DFT-LDA gives GaScN2 (P1, triclinic) (remark: doubtful: it includes the strain energy of another functional's geometry) an energy of mixing from GaN and ScN in the F-43m structure of 70.34 meV/atom.